Simulation summary

## Bi2In4Te9 (#11)
a calculation of effective masses (r²SCAN on HSE06+D3's structure, without spin-orbit coupling) results
electron density-of-states effective mass: 0.72 m_0
hole DOS mass: 2.41 m_0
⟨mh*⟩: 0.88 m_0
closest approach in energy of the next band to the lowest conduction band in the vicinity of the CBM: 0.00 eV
smallest principal value of the conduction-band effective mass tensor: 0.21 m_0
r²SCAN conduction-band effective mass in the heavy-mass direction: 0.84 m_0